DFT results

According to DFT-r2SCAN, orthorhombic Cu1 In1 O4 Sn1 (Pmc2$_1$, orthorhombic) has a formation energy per atom of -1.45 eV atom⁻¹.

According to DFT-PBEsol, orthorhombic SRO (Cmcm, orthorhombic) (remark: doubtful: it includes the strain energy of another functional's geometry) has a formation energy per atom of -1.83 eV atom⁻¹.

According to DFT-PBE, orthorhombic ordered Al$_{0.75}$In$_{0.25}$P$_{0.5}$As$_{0.5}$ (Fmm2, orthorhombic) has a formation energy per atom of -0.47 eV atom⁻¹.

According to revPBE, WMo6CrN8 (Pm) (remark: doubtful: it includes the strain energy of another functional's geometry) has a formation energy per atom of -0.20 eV atom⁻¹.

At the MS2 level, monoclinic ordered Sc$_{0.5}$In$_{0.5}$N (Pm, monoclinic) (remark: doubtful: it includes the strain energy of another functional's geometry) shows a formation energy per atom of -0.91 eV atom⁻¹.

According to SCAN, SnGePb (Imm2) (remark: doubtful: it includes the strain energy of another functional's geometry) has a formation energy per atom of 0.13 eV atom⁻¹.

According to DFT-PBE, brunogeierite (GeFe$_2$O$_4$) has a formation energy per atom of -1.23 eV atom⁻¹.

According to DFT-PBE, hexagonal Na1 Rb5 Se3 (P$\bar{6}$2m, hexagonal) has a formation energy per atom of -0.92 eV atom⁻¹.

According to SevenNet-0 (machine-learned potential), monoclinic Co1 Ni2 Pt1 Si4 (Pm, monoclinic) has a formation energy per atom of -0.56 eV atom⁻¹.

According to DFT (LDA), Sc3Ga2N5 (C2/m) (remark: doubtful: it includes the strain energy of another functional's geometry) has a formation energy per atom of -1.70 eV atom⁻¹.

According to DFT-PBE, an ultrathin sheet of Mo2 S6 W1 (remark: doubtful: it includes the strain energy of another functional's geometry) has a formation energy per atom of -0.87 eV atom⁻¹.

According to PBE+D2, orthorhombic As1 Ga1 In2 P2 (Imm2, orthorhombic) has a formation energy per atom of -0.14 eV atom⁻¹.

At the PET-OMat-S (machine-learned potential) level, cubic Au1 Ge1 Pd2 (Fm$\bar{3}$m, cubic) shows a formation energy per atom of -0.23 eV atom⁻¹.

At the DFT-PBEsol level, rhombohedral Ir1 La1 O6 Pb2 (R$\bar{3}$, rhombohedral) (remark: doubtful: it includes the strain energy of another functional's geometry) shows a formation energy per atom of -1.58 eV atom⁻¹.

At the DFT-PBE level, tetragonal Ni1 Si2 Zr1 (P4/mmm, tetragonal) (remark: doubtful: it includes the strain energy of another functional's geometry) shows a formation energy per atom of -0.46 eV atom⁻¹.

According to DFT-PBEsol, monoclinic In1 Sb1 Se1 Te2 (Cm, monoclinic) has a formation energy per atom of -0.22 eV atom⁻¹.

At the DFT-PBE level, orthorhombic ordered TlCl$_{0.5}$Br$_{0.5}$ (Amm2, orthorhombic) shows a formation energy per atom of -0.96 eV atom⁻¹.

At the DFT-r2SCAN level, tetragonal Al1 Co1 Cu1 Ti1 (P4mm, tetragonal) (remark: doubtful: it includes the strain energy of another functional's geometry) shows a formation energy per atom of -0.32 eV atom⁻¹.

According to DFT-PBEsol, monoclinic Ag7 Au1 Bi1 In1 (Pm, monoclinic) has a formation energy per atom of 0.03 eV atom⁻¹.

According to DFT-PBEsol, tetragonal ordered Sn$_{0.5}$Si$_{0.5}$O$_2$ (P$\bar{4}$2$_1$m, tetragonal) has a formation energy per atom of -2.15 eV atom⁻¹.

At the MACE-MPA-0 (machine-learned potential) level, hexagonal tin monotelluride (P6$_3$/mmc, hexagonal) (remark: doubtful: it includes the strain energy of another functional's geometry) shows a formation energy per atom of -0.17 eV atom⁻¹. In experiments on SnTe (Fm-3m), the formation enthalpy is -14.5 kcal/mol (298 K).

At the DFT-PBEsol level, orthorhombic ordered Mg$_{0.75}$Cd$_{0.125}$Zn$_{0.125}$Se (Cmmm, orthorhombic) (remark: doubtful: it includes the strain energy of another functional's geometry) shows a formation energy per atom of -1.05 eV atom⁻¹.

According to MACE-MPA-0 (machine-learned potential), tetragonal Li2 O4 Pb1 Ti1 (I$\bar{4}$m2, tetragonal) has a formation energy per atom of -2.11 eV atom⁻¹.

According to DFT-r2SCAN, rhombohedral ordered AlAs$_{0.5}$Sb$_{0.5}$ (R3m, rhombohedral) has a formation energy per atom of -0.40 eV atom⁻¹.

According to DFT-r2SCAN, orthorhombic Ta1 Ti1 (Pmmn, orthorhombic) (remark: doubtful: it includes the strain energy of another functional's geometry) has a formation energy per atom of 0.11 eV atom⁻¹.

At the SCAN level, monoclinic In3 Li5 O4 (C2/m, monoclinic) (remark: doubtful: it includes the strain energy of another functional's geometry) shows a formation energy per atom of -1.33 eV atom⁻¹.

According to PET-OMat-S (machine-learned potential), orthorhombic Hf2 N4 Nb1 Ti1 (Pmmm, orthorhombic) has a formation energy per atom of -1.59 eV atom⁻¹.

According to DFT-r2SCAN, hexagonal chromium arsenide (P6$_3$/mmc, hexagonal) has a formation energy per atom of -0.40 eV atom⁻¹.

At the SevenNet-0 (machine-learned potential) level, Ni2Si (Pnma) shows a formation energy per atom of -0.56 eV atom⁻¹. In the lab, it shows a formation enthalpy of -132 kJ/mol, or -0.455 eV/atom (anti-PbCl2 type, low-temperature form, 298 K).

At the DFT-PBEsol level, TaW3 (R-3m) shows a formation energy per atom of 0.45 eV atom⁻¹.

According to SevenNet-0 (machine-learned potential), monoclinic Ge2 Ni1 Pt3 Si2 (Pm, monoclinic) has a formation energy per atom of -0.57 eV atom⁻¹.

At the RPBE level, Hf3SiO8 (Immm) (remark: doubtful: it includes the strain energy of another functional's geometry) shows a formation energy per atom of -2.96 eV atom⁻¹.